With rMS-RPBEl, we obtain for Sc2HfN3 [P-3m1] a mean density of states in a window of roughly ±0.2 eV centred on EF of 0.172 states/eV per atom.
Calculations on FeNb2O9Pb3 [No. 164] with DFT-r2SCAN yield a mean density of states in a window of roughly ±0.4 eV centred on EF of 0.172 states/eV per atom, an electron spin polarization in an energy window around EF of -85.60 % and a maximum spin magnetic moment on a single atom of 3.770 μB.
With DFT (LDA), we obtain for As3Ga4Sb [No. 160] (remark: without LO-TO splitting) a highest-frequency Γ mode without LO–TO splitting of 268 cm-1.
Calculations on Ti2NbPt [Fm-3m] with DFT-HSE06 yield a mean density of states in a window of roughly ±0.2 eV centred on EF of 1.001 states/eV per atom, a Fermi velocity averaged over the Fermi surface of 2.966 10⁵ m/s, a GH of 47.78 GPa, a Young's modulus E in the Hill approximation of 132.2 GPa, a C11 of 296.3 GPa and a C12 of 133.8 GPa.